Computed values

| Compound | Case | Method | Remark | Oxygen-17 quadrupolar coupling C_Q [MHz] |
|---|---|---|---|---|
| amorphous phase of InGaZnO4 (3 K/ps quench) | O atom (bonded to 1 In, 1 Ga and 1 Zn at 1.83 to 2.12 Å), defect-free quenched configuration #2 | r2SCAN with semicore states | such values missed their lab check; a learned potential made the glass | 3.50 |